Computed values

We ran HSE on ordered Ga0.625Al0.375As0.75Sb0.25 (space group #6) and found that its calculated width of the largest electronic gap close to E_F is 1.236 eV and its calculated ε(lowest unoccupied) − ε(highest occupied) is 1.236 eV.

When the neutral tin vacancy (V_Sn) (4-fold site) in SnZnO2 (space group #2) (32-atom supercell) is calculated with DFT-LDA, the calculated width of the largest electronic gap close to E_F is 0.847 eV and the calculated ε(lowest unoccupied) − ε(highest occupied) is 0.847 eV.

We ran GGA-PBEsol on Sc2ZnO4 spinel and found that its calculated width of the largest electronic gap close to E_F is 3.012 eV and its calculated ε(lowest unoccupied) − ε(highest occupied) is 3.012 eV.

We ran DD-r2SCANH on ordered Mg2Sn1.5Ge1.5O8 (space group #156) and found that its calculated width of the largest electronic gap close to E_F is 5.697 eV and its calculated ε(lowest unoccupied) − ε(highest occupied) is 5.697 eV.

When lead on the vanadium site (Pb_V) in Ca3VN3 (space group #63) (1 out of 4) is calculated with HSE, the calculated width of the largest electronic gap close to E_F is 0.736 eV, the calculated ε(lowest unoccupied) − ε(highest occupied) is 0.736 eV and the net spin magnetisation per cell is 1 μ_B.

When cobalt on the iron site (Co_Fe) in potassium ferrite (space group #122) (1 out of 8) is calculated with GGA-PBEsol (remark: doubtful), the calculated width of the largest electronic gap close to E_F is 0.545 eV.

When Hf2ZrTi2S10 (space group P-3m1) is calculated with DFT-LDA, the calculated width of the largest electronic gap close to E_F is 0.271 eV and the calculated ε(lowest unoccupied) − ε(highest occupied) is 0.271 eV.

We ran PBE0 on neutral rubidium on the cesium site (Rb_Cs) in CsRbHgTe (space group #216) (32-atom supercell) and found that its calculated width of the largest electronic gap close to E_F is 3.069 eV and its calculated ε(lowest unoccupied) − ε(highest occupied) is 3.069 eV.

When Na3PoF (space group #221) is calculated with r²SCAN, the calculated width of the largest electronic gap close to E_F is 2.082 eV and the calculated ε(lowest unoccupied) − ε(highest occupied) is 2.082 eV.

We ran HSE on copper on the cadmium site (Cu_Cd) (site 1 of 3) in MgCd3Hg3S7 (space group #1) (1 out of 6) (remark: doubtful: a missing or small moment may come from starting with too little spin, or none) and found that its calculated width of the largest electronic gap close to E_F is 1.233 eV, its net spin magnetisation per cell is 0.000 μ_B and its maximum site-projected spin moment is 0.000 μ_B.

We ran GW (G0W0@PBE) on ordered In0.625Al0.375As (space group #16) and found that its calculated width of the largest electronic gap close to E_F is 1.069 eV and its calculated ε(lowest unoccupied) − ε(highest occupied) is 1.069 eV.

When Si substituting for Ge (6-fold site) in Cs2Ge3Te5 (space group C2/m) (1 in 9) is calculated with HSE (remark: doubtful), the calculated width of the largest electronic gap close to E_F is 0.374 eV and the calculated ε(lowest unoccupied) − ε(highest occupied) is 0.374 eV.